First-principles data

Crystal & Symmetry & Case & Theory & Remark & Result \\
\hline
Na$_{2}$LiNb$_{3}$Rh$_{3}$In$_{3}$ & Imm2 & - & GGA-PBEsol & - & bulk elastic modulus 138 GPa \\
Rb2NbBr4I2 & I4/mmm & neutral I vacancy, 36-atom cell, from the pure elements & r2SCAN meta-GGA & doubtful: a missing or small moment may come from starting with too little spin, or none & energy of formation 2.19 eV \\
ScRhGe & Pnma & Hf substituting for Sc, 1 in 8 & r2SCAN meta-GGA & - & ΔE$_{sub}$ 0.43 eV \\
CaRhGe$_{2}$ & C2/m & neutral germanium-on-rhodium antisite defect (Ge$_\text{Rh}$), simulation box of 32 atoms & HISS & - & mean density of states in a window of roughly ±0.4 eV centred on E$_{F}$ 0.290 states/eV per atom \\
MgZr$_{2}$Pt & P4mm & (110) facet, d$_{slab}$ = 11.7 Å & HSE06 hybrid DFT & - & computed electronic band gap 0.00 eV \\
W$_{5}$CrN$_{6}$ & P3m1 & neutral tungsten-on-chromium antisite defect (W$_\text{Cr}$), 48 atoms per supercell, pure elements as reference & SOGGA11 & doubtful: it includes the strain energy of another functional's geometry & energy of formation 0.93 eV \\
Pd$_{2}$Au$_{2}$Bi & P4/mbm & indium substitutional on gold (In$_\text{Au}$), 1 of 12 replaced & GGA-PBEsol & - & a 7.308 Å; cell length c 3.445 Å; average nearest-neighbor distance at the 6-coordinate dopant site 2.689 Å; relative change in volume per atom 0.462 % \\
SrPt2CuSi2 & P-3m1 & (10-10) surface, 7.2 Å film & GGA-PBEsol & - & mean density of states in a window of roughly ±0.2 eV centred on E$_{F}$ 0.510 states/eV per atom \\
Ta$_{3}$CN$_{2}$ & P$\bar{6}$m2 & - & DFT-LDA & - & mean density of states in a window of roughly ±0.4 eV centred on E$_{F}$ 0.387 states/eV per atom \\
MoIr$_{2}$Al$_{8}$ & Immm & neutral aluminum-on-iridium antisite defect (Al$_\text{Ir}$), simulation box of 44 atoms & r2SCAN+rVV10 & - & mean density of states in a window of roughly ±0.4 eV centred on E$_{F}$ 0.302 states/eV per atom \\
X1-lutetium monosilicate & - & tungsten substitutional on lutetium (W$_\text{Lu}$) (site 2 of 2), 1 of 8 replaced & r2SCAN meta-GGA & doubtful: two programs disagree under PBEsol & highest spin magnetic moment among all atomic sites 1.687 Bohr magnetons \\
AlPTe2Se2 & P1 & - & r2SCAN meta-GGA & - & volume 30.6 Å³/atom \\